Simulation summary

* Ba4AuGa (P4/mmm), 197Au Mössbauer spectrum: r²SCAN+rVV10 quadrupole splitting (Au) 0.33 mm/s, field gradient Vzz (Au) 3.15 ×10²¹ V/m², field gradient's asymmetry (Au) 0.00
* Y3Ir2AuIn3 (P-62m), 197Au Mössbauer spectrum: r2SCAN quadrupole splitting (Au) 1.31 mm/s, field gradient Vzz (Au) 12.4 ×10²¹ V/m², field gradient's asymmetry (Au) 0.00
* Au₂Mg₄Ge (R3̄m, rhombohedral), 197Au nuclear gamma resonance (NGR) spectrum: r2SCAN quadrupole splitting (Au) 0.18 mm/s, field gradient Vzz (Au) 1.69 ×10²¹ V/m², field gradient's asymmetry (Au) 0.00
* Rh5Ir2Zn (I4/mmm), 193Ir Mössbauer spectrum: r2SCAN quadrupole splitting (Ir) 0.02 mm/s
* AuRb₅O (C2/c, monoclinic), 197Au nuclear gamma resonance (NGR) spectrum: r2SCAN quadrupole splitting (Au) -0.47 mm/s, field gradient Vzz (Au) -4.44 ×10²¹ V/m², field gradient's asymmetry (Au) 0.09
* ZnIrSr₄ (C2/c, monoclinic), 193Ir nuclear gamma resonance (NGR) spectrum: r2SCAN quadrupole splitting (Ir) -2.77 mm/s, field gradient Vzz (Ir) -17.9 ×10²¹ V/m², field gradient's asymmetry (Ir) 0.02
* SrAuTeO6 (C2), 197Au Mössbauer spectrum: r2SCAN quadrupole splitting (Au) -1.11 mm/s, field gradient Vzz (Au) -9.64 ×10²¹ V/m², field gradient's asymmetry (Au) 0.72
* IrY₂O₆ (P4₂/mnm, tetragonal), 193Ir nuclear gamma resonance (NGR) spectrum: r2SCAN quadrupole splitting (Ir) -0.74 mm/s, field gradient Vzz (Ir) -4.76 ×10²¹ V/m²